First-principles data

* Ta2Se (P4/nmm, #129): r2SCAN+D3(BJ) density of electronic states g(E) within roughly 0.2 eV on either side of the Fermi level 0.612 states/eV per atom
* HgIn2Se2Te2 (C2, #5), Ga_In defect (site 1 of 2), 1 in 10: r2SCAN meta-GGA energy of substitution 0.1 eV
* TiPt2Cu (P4/mmm), (110) surface, 6.8 Å film: HSE06 hybrid DFT calculated bandgap 0.0 eV
* NiGeO3 (R-3, #148): rigid-ion Morse (force field) lowest zone-center optical phonon frequency (negative if imaginary) 169.3 1/cm
* InGaAl4Sb6 (Cm, #8): HSE06 hybrid DFT lattice constant a 22.86 Å, cell length b 4.404 Å, cell parameter along the c axis 7.630 Å, mass density 4.691 g/cm³, average nearest-neighbor distance 2.675 Å, conventional unit-cell parameter β 109.5 °
* TiNiGeSi (Pmn21, #31), (100) surface, 3.8 Å film: vdW-DF-cx (remark: doubtful: it includes the strain energy of another functional's geometry) specific surface energy 1.6 J/m²
* Sn3Si5Ge8 (Pm): DFT (PBEsol) density of electronic states g(E) within roughly 0.4 eV on either side of the Fermi level 0.084 states/eV per atom
* Pb3O4 (Pbam, #55), Pt_Pb defect (site 2 of 2), 1 in 12: r2SCAN+rVV10 energy of substitution 2.7 eV
* Fe3Pt4Ni2 (C2/m), (100) surface, 7.8 Å film: DFT (PBEsol) total magnetic moment per atom 1.3 μ_B/atom
* CsCaMnCl6 (C2, #5), Cl_i^{0} defect, 27-atom cell: r2SCAN meta-GGA maximum atomic displacement in the host lattice 1.200 Å
* Mn3Si (Fm-3m, #225), Pt_Si defect, 1 in 8: r2SCAN meta-GGA (remark: doubtful: the cells may be in different spin or electronic states, so their differences needn't come from the stated change) density of electronic states g(E) within roughly 0.4 eV on either side of the Fermi level 0.734 states/eV per atom, spin polarisation in the vicinity of the Fermi level -47.76 %, net spin magnetisation per cell 25.52 Bohr magnetons, max. atomic spin moment ms 3.319 Bohr magnetons
* Hf3Ta4C7 (R-3m): r2SCAN+SOC density of electronic states g(E) within roughly 0.4 eV on either side of the Fermi level 0.234 states/eV per atom
* B3 ZnO, As_Zn defect, 1 in 16: SCAN+rVV10 (remark: doubtful: it includes the strain energy of another functional's geometry) energy of substitution 3.6 eV
* Ca3STe2 (P63/mmc, #194), V_S^{0} defect, 36-atom cell: HSE06 hybrid DFT calculated largest gap near EF 1.370 eV, calculated HOMO-LUMO energy gap ΔEHL 0.867 eV
* CdBr2 (R-3m), sheet, 4 layers: rVV10 cleavage energy 0.3 J/m²
* BaSrTiSnO6 (F-43m): mBJ me* 0.48 mₑ
* MgLa2Ir3Ge4 (C222, #21), Sb_Ge defect (site 1 of 3), 1 in 12: r2SCAN+SOC (remark: doubtful: it includes the strain energy of another functional's geometry) energy of substitution 0.4 eV
* Cu2I3 (Cc): r2SCAN+SOC calculated bandgap 0.0 eV
* α-ThSi2-type LaGe2, As_Ge defect, 1 in 20: r2SCAN meta-GGA energy of substitution -0.4 eV
* GaSF (P3m1, #156), atomically thin sheet, 2 layers: HSE06+D3(BJ) (remark: doubtful) CBM depth below vacuum 3.0 eV
* LaNiCu2 (R3m), (11-20) surface, 6.2 Å film: vdW-DF3-opt1 (remark: doubtful: it includes the strain energy of another functional's geometry) specific surface energy 1.5 J/m²
* Sc4MoAl3 (Fmmm): r2SCAN meta-GGA (remark: doubtful: the average over energy may be far from the value at the Fermi level itself, and can even change the other way) density of electronic states g(E) within roughly 0.4 eV on either side of the Fermi level 0.574 states/eV per atom
* RhPtAl2 (P4/mmm, #123): MACE-MPA-0 (machine-learned potential) (remark: doubtful: the cell and its end members may not have kept one structure) enthalpy of mixing ΔH_mix from the Pm-3m end members RhAl and PtAl -9.350 meV per atom
* Hf4GePN2 (P-6m2, #187), He_i^{0} defect, 32-atom cell, from the pure elements: DFT-LDA (remark: doubtful: it includes the strain energy of another functional's geometry) ΔEf 2.4 eV